Simulation summary

Crystal & Space group & System & Functional & Theoretical band gap [eV] \\
\hline
(100) ZrPd$_6$Au$_2$ surface & C2/m, monoclinic & 4.2 Å film & BLYP & 0.00 \\
InSiTe3 & P-31m & sheet, 1 layer & GW (G₀W₀@r2SCAN) & 1.95 \\